Simulation summary

* Ta_Si substitutional defect at the (113) twin boundary in C54-type TiSi<sub>2</sub>, 0.72 nm² of boundary area per solute atom, cell axes in order of increasing length a, b, c: DFT-r2SCAN (remark: not checked against measurements) impurity segregation energy at the most favourable site with respect to a substitutional lattice site in bulk TiSi<sub>2</sub> (negative = exothermic) -2.02 eV